DFT results

## amorphous InGaZnO4, O atom (bonded to 2 In and 1 Zn; 3.00 Å from the defect) at interstitial H (charge -1; as a hydroxyl; nearest metals Zn at 2.4 Å, Zn at 2.4 Å, Zn at 2.5 Å, In at 2.7 Å and Ga at 2.8 Å)
r2SCAN meta-GGA results
remark: not checked against measurements; a learned potential made the glass; metals trap two of the electrons, and in HSE06 such forms are almost never as stable as charge +1; includes a lasting rearrangement of the glass; without the cell's charged background, about 0.2 eV higher per unit of positive charge; with the core hole its sign may differ
initial-state O 1s binding energy relative to the average for oxygen in the defect-free film: -0.42 eV
initial-state chemical shift of the O 1s XPS binding energy from the same atom's defect-free value: 0.20 eV